Task: estimate the ωB97M-V//r2SCAN+rVV10 result for 1,2,4-triazole adsorbed on amorphous SiO2 with 4.1 OH per nm² (intact molecule, surface coverage 0.69 nm^-2) (remark: the same calculation in r2SCAN+rVV10 missed its lab check; distant slab atoms move, so it may depend on the cell's size; one small patch, and a learned potential made the glass; the surface is metastable, as it has a lower form).
Answer: adsorption energy (negative if bound) -1.25 eV

Q: What does r2SCAN+rVV10 give for Cl adatom on OH/H-terminated Si(100)-(2×1) (one of each per dimer, all OH on the same side of the row) (adsorbate density 0.85 nm^-2) (remark: not checked against measurements; a bond of the surface opens)?
A: The adsorption energy (negative if bound) is -2.21 eV and the adsorption energy (against half a free Cl2 molecule) is -0.90 eV.

Q: What does RPBE-D3//r2SCAN+rVV10 give for hexane adsorbed on hydroxylated α-Al2O3(0001), with 15.3 bridging OH per nm² (intact molecule, surface coverage 0.73 nm^-2) (remark: not checked against measurements)?
A: The adsorption energy (negative if bound) is -0.66 eV.

Q: What does vdW-DF2 give for Hf(OtBu)4 adsorbed on Ru(0001), with a quarter layer of O in hcp hollows (2×2) (intact molecule, surface coverage 0.57 nm^-2) (remark: not checked against measurements; a bond of the surface opens)?
A: The adsorption energy (negative if bound) is -0.65 eV.

Q: What does rev-vdW-DF2//r2SCAN+rVV10 give for hydroxylated monoclinic HfO2(-111) (2.3 terminal OH and 2.3 bridging OH per nm²) with adsorbed W(CO)6 (intact molecule, surface coverage 0.76 nm^-2) (remark: not checked against measurements; a bond of the surface opens)?
A: The adsorption energy (negative if bound) is -0.80 eV.

Q: What does RPBE//rev-vdW-DF2 give for HCN adsorbed on N/Ti-terminated TiN(100) (remark: the same calculation in rev-vdW-DF2 missed its lab check)?
A: The adsorption energy (negative if bound) is -0.07 eV and the formation energy (against CH4(g), NH3(g) and H2(g)) is 3.13 eV.

Task: estimate the RPBE-D3//r2SCAN+rVV10 result for In(CH3)3* on clean GaAs(110) (intact molecule, surface coverage 0.74 nm^-2) (remark: the same calculation in r2SCAN+rVV10 missed its lab check; partly dissociated, with a bond stretched by over 18%; at best metastable, as a reacted form is lower in r2SCAN+rVV10).
Answer: adsorption energy (negative if bound) -1.14 eV